Computed values

a (110)-oriented zinc diphosphide surface (Imm2) was studied in r2SCAN meta-GGA, where its surface energy equals 0.72 J/m². Vanadium on the Si site in As4Be2SiSn (I-4) was studied in r2SCAN, against HSE06's band edges, where its defect's acceptor level, above the valence-band top equals 0.28 eV, its defect's deepest level, from the nearer band edge equals 0.28 eV, its peak of the defect's emission equals 0.91 eV and its defect's classical barrier to capture equals 1.65 eV.